First-principles data

- Sc₃Ir₂Ni (space group P-3m1), Co_Ir (site 2 of 3), sublattice concentration 1/12: HSE substitution energy 2.0 eV
- HfPdNiAl (space group P-6m2), Ni_Hf[0] (14-fold site), vs. pure elements, 32 atoms/cell: r²SCAN formation energy 2.8 eV